Formula  Symmetry  Functional  Result
MgAs2  I4122  SCAN  m_h* (harmonic average over directions) 0.324 mₑ
Na-Ba-Sr-Bi compound Na2BaSrBi2  P-4m2, tetragonal  DFT (PBEsol)  m_h* (harmonic average over directions) 0.942 mₑ; G_Hill 10.27 GPa; Hill-averaged Young's modulus 26.75 GPa; stiffness matrix element C11 36.30 GPa; stiffness matrix element C12 17.13 GPa